Formula & Symmetry & Method & Result \\
\hline
CaMg3Ir & P21/m, #11 & DFT-r2SCAN & ρλ along the worst axis 24.4 ×10⁻¹⁶ Ω m² \\
Y2Ni3RhGa4 & P-4m2, #115 & DFT-r2SCAN & ρλ along the worst axis 21.3 ×10⁻¹⁶ Ω m² \\
SrBiSb2 & P4/mmm, #123 & r²SCAN+rVV10 & ρλ along the worst axis 13.0 ×10⁻¹⁶ Ω m² \\
La3PtGa3 & Imm2, #44 & DFT-r2SCAN & ρλ along the worst axis 55.9 ×10⁻¹⁶ Ω m²; current spin polarization -1 % \\
NaLi2Ru6O12 & P-6, #174 & DFT-r2SCAN & ρλ along the worst axis 327 ×10⁻¹⁶ Ω m²; current spin polarization -35 % \\
LuNiAl4 & Cmcm, #63 & DFT-r2SCAN & ρλ along the worst axis 36.4 ×10⁻¹⁶ Ω m² \\
SmRh3Si2 & P6/mmm, #191 & DFT-r2SCAN & ρλ along the worst axis 39.0 ×10⁻¹⁶ Ω m² \\
NaPu4Br10 & I4/m, #87 & r²SCAN+U & ρλ along the worst axis 187 ×10⁻¹⁶ Ω m²; current spin polarization 100 % \\
Pd8Au2P & Immm, #71 & DFT-r2SCAN & ρλ along the worst axis 20.7 ×10⁻¹⁶ Ω m² \\
Sr4AlSn3 & Pmm2, #25 & DFT-r2SCAN & ρλ along the worst axis 473 ×10⁻¹⁶ Ω m² \\
CaScZrPt2 & I-4m2 & DFT-r2SCAN & ρλ along the worst axis 19.0 ×10⁻¹⁶ Ω m² \\
CaFeCoSi2 & I-4m2, #119 & DFT-r2SCAN & ρλ along the worst axis 32.1 ×10⁻¹⁶ Ω m² \\